Computed values

1. amorphous In2O3, reaction In-O + HBr → In-Br + H-O of one molecule with one In-O bond, at one 2.23 Å bond picked as typical, with the attacked In bonded to 6 O, and the leaving O to 4 In at angles of 101°, 103° and 114° to the bond: r²SCAN+rVV10 (remark: this method missed its lab check on reaction energies; a learned potential made the glass; other bonds change too; the search is unsure in glasses with a metal; the molecule falls apart with no barrier; the attacked bond doesn't fully break; the gap nearly closes, so one determinant may be unreliable) Gibbs energy of reaction Δ_rG (25 °C, all partial pressures 1 bar) 2.17 eV, Gibbs energy of reaction Δ_rG (400 °C, all partial pressures 1 bar) 2.80 eV, Gibbs energy of reaction Δ_rG (900 °C, all partial pressures 1 bar) 3.63 eV
2. amorphous Ta2O5, reaction Ta-O + CH3OH → Ta-OCH3 + H-O of one molecule with one Ta-O bond, at one 1.97 Å bond picked for a low transition state and for a low product, with the attacked Ta bonded to 6 O, and the leaving O to 2 Ta at an angle of 171° to the bond: r²SCAN+rVV10 (remark: this method missed its lab check on reaction energies; a learned potential made the glass; other bonds change too; the search is unsure in glasses with a metal; the attacked bond doesn't fully break) Gibbs energy of reaction Δ_rG (25 °C, all partial pressures 1 bar) -0.11 eV, Gibbs energy of reaction Δ_rG (400 °C, all partial pressures 1 bar) 0.64 eV, Gibbs energy of reaction Δ_rG (900 °C, all partial pressures 1 bar) 1.58 eV
3. amorphous GeSe2, reaction Ge-Se + HBr → Ge-Br + H-Se of one molecule with one Ge-Se bond, at one 2.51 Å bond picked as typical, with the attacked Ge bonded to 3 Se and 1 Ge, and the leaving Se to 3 Ge at angles of 105° and 111° to the bond: r²SCAN+rVV10 (remark: this method missed its lab check on reaction energies; a learned potential made the glass) Gibbs energy of reaction Δ_rG (25 °C, all partial pressures 1 bar) 0.52 eV, Gibbs energy of reaction Δ_rG (400 °C, all partial pressures 1 bar) 1.06 eV, Gibbs energy of reaction Δ_rG (900 °C, all partial pressures 1 bar) 1.74 eV
4. Hf₂Si₂O₅N₂ in the amorphous state, reaction Si-O + NH3 → Si-NH2 + H-O of one molecule with one Si-O bond, at one 1.61 Å bond picked for a low product, with the attacked Si bonded to 3 O and 1 N, and the leaving O to 1 Si and 1 Hf at an angle of 97° to the bond: r²SCAN+rVV10 (remark: this method missed its lab check on reaction energies; a learned potential made the glass; other bonds change too; the search is unsure in glasses with a metal) Gibbs energy of reaction Δ_rG (25 °C, all partial pressures 1 bar) 0.32 eV, Gibbs energy of reaction Δ_rG (400 °C, all partial pressures 1 bar) 0.99 eV, Gibbs energy of reaction Δ_rG (900 °C, all partial pressures 1 bar) 1.85 eV
5. hydrogenated amorphous silicon (a-Si:H) containing 10% hydrogen (H₁₂Si₁₀₈ supercell), reaction Si-H + HBr → Si-Br + H2 of one molecule with one Si-H bond, one typical site, bond length 1.5 Å, first shell of attacked Si: H 1.50 Å, Si 2.38 Å, Si 2.39 Å, Si 2.41 Å, first shell of leaving H: 1 Si: r²SCAN+rVV10 (remark: this method missed its lab check on reaction energies; a learned potential made the glass; some cells of the glass have a lower form) ΔG of reaction with the byproduct outgassed at 25 °C, 1 bar per gas 0.04 eV, ΔG of reaction with the byproduct outgassed at 400 °C, 1 bar per gas 0.14 eV, ΔG of reaction with the byproduct outgassed at 900 °C, 1 bar per gas 0.24 eV
6. amorphous SiO₂ (OH/Si = 1/6, modeled as Si₃₆O₇₅H₆), reaction Si-O + H2S → Si-SH + H-O of one molecule with one Si-O bond, for one representative 1.59 Å Si–O bond, attacked Si coordinated by 4 O, leaving O by 2 Si, Si–O–Si angle 172°: r²SCAN+rVV10 (remark: this method missed its lab check on reaction energies; the glass is a bond-switching model; the attacked bond doesn't fully break) Gibbs energy of reaction Δ_rG (25 °C, all partial pressures 1 bar) 2.28 eV, Gibbs energy of reaction Δ_rG (400 °C, all partial pressures 1 bar) 2.93 eV, Gibbs energy of reaction Δ_rG (900 °C, all partial pressures 1 bar) 3.75 eV
7. hydrogenated amorphous silicon carbonitride (SiCN:H) with 21% H (modelled as Si46N32C26H28), reaction Si-N + H2 → Si-H + H-N of one molecule with one Si-N bond, at one 1.81 Å bond picked as typical, with the attacked Si bonded to 3 N and 1 C, and the leaving N to 3 Si at angles of 113° and 121° to the bond: r²SCAN+rVV10 (remark: this method missed its lab check on reaction energies; the glass is a bond-switching model; other bonds change too; this glass's gap and easiest reactions may be those of defects) Gibbs energy of reaction Δ_rG (25 °C, all partial pressures 1 bar) 1.66 eV, Gibbs energy of reaction Δ_rG (400 °C, all partial pressures 1 bar) 2.16 eV, Gibbs energy of reaction Δ_rG (900 °C, all partial pressures 1 bar) 2.86 eV
8. BPSG (Si₂₈B₆P₄O₇₅ model, Si:B:P = 14:3:2), reaction Si-O + CH3OH → Si-OCH3 + H-O of one molecule with one Si-O bond, for one representative 1.6 Å Si–O bond, attacked Si coordinated by 4 O, leaving O by 2 Si, Si–O–Si angle 138°: r²SCAN+rVV10 (remark: this method missed its lab check on reaction energies; the glass is a bond-switching model) Gibbs energy of reaction Δ_rG (25 °C, all partial pressures 1 bar) 1.04 eV, Gibbs energy of reaction Δ_rG (400 °C, all partial pressures 1 bar) 1.76 eV, Gibbs energy of reaction Δ_rG (900 °C, all partial pressures 1 bar) 2.66 eV
9. amorphous Zn2SiO4, reaction Zn-O + HCl → Zn-Cl + H-O of one molecule with one Zn-O bond, at one 3.36 Å bond picked for a low transition state, with the attacked Zn bonded to 3 O, and the leaving O to 1 Si and 2 Zn at angles of 64°, 113° and 139° to the bond: r²SCAN+rVV10 (remark: this method missed its lab check on reaction energies; a learned potential made the glass; other bonds change too; the search is unsure in glasses with a metal; the molecule falls apart with no barrier; the attacked bond doesn't fully break; counted from a lower form of the glass) Gibbs energy of reaction Δ_rG (25 °C, all partial pressures 1 bar) -1.45 eV, Gibbs energy of reaction Δ_rG (400 °C, all partial pressures 1 bar) -0.84 eV, Gibbs energy of reaction Δ_rG (900 °C, all partial pressures 1 bar) -0.06 eV
10. TiO₂ in the amorphous state, reaction Ti-O + H2S → Ti-SH + H-O of one molecule with one Ti-O bond, attack on the Ti of an TiO6 unit at one 1.88 Å bond chosen for a low saddle point, leaving O shared by 3 Ti at 94° and 131° to that bond: r²SCAN+rVV10 (remark: this method missed its lab check on reaction energies; a learned potential made the glass; other bonds change too; the search is unsure in glasses with a metal; the attacked bond doesn't fully break; includes a lasting rearrangement of the glass) Gibbs energy of reaction Δ_rG (25 °C, all partial pressures 1 bar) 0.91 eV, Gibbs energy of reaction Δ_rG (400 °C, all partial pressures 1 bar) 1.56 eV, Gibbs energy of reaction Δ_rG (900 °C, all partial pressures 1 bar) 2.38 eV
11. La₂O₃ in the amorphous state, reaction La-O + H2O → La-OH + H-O of one molecule with one La-O bond, attack at the La of one LaO6 unit, on a typical 2.35 Å bond whose leaving O is shared by 4 La at 92°, 100° and 159° to it: r²SCAN+rVV10 (remark: this method missed its lab check on reaction energies; a learned potential made the glass; other bonds change too; the search is unsure in glasses with a metal; the molecule splits at another bond first; the attacked bond doesn't fully break) Gibbs energy of reaction Δ_rG (25 °C, all partial pressures 1 bar) -1.20 eV, Gibbs energy of reaction Δ_rG (400 °C, all partial pressures 1 bar) -0.57 eV, Gibbs energy of reaction Δ_rG (900 °C, all partial pressures 1 bar) 0.22 eV
12. LaAlO₃ in the amorphous state, reaction Al-O + HF → Al-F + H-O of one molecule with one Al-O bond, reaction at Al in 4-fold O coordination, cleaving a representative 1.79 Å bond to O that is linked to 2 Al and 1 La at 93° and 126° to the cleaved bond: r²SCAN+rVV10 (remark: this method missed its lab check on reaction energies; a learned potential made the glass; other bonds change too; the search is unsure in glasses with a metal; the molecule falls apart with no barrier; the attacked bond doesn't fully break; includes a lasting rearrangement of the glass) Gibbs energy of reaction Δ_rG (25 °C, all partial pressures 1 bar) -0.32 eV, Gibbs energy of reaction Δ_rG (400 °C, all partial pressures 1 bar) 0.25 eV, Gibbs energy of reaction Δ_rG (900 °C, all partial pressures 1 bar) 0.99 eV